{"formula": "Lu2AlGaB8", "sg": "Amm2", "case": "(010) face, 13.8 Å slab", "xc": "optB86b-vdW", "remark": "doubtful: it includes the strain energy of another functional's geometry", "specific surface energy [J m-2]": 3.0}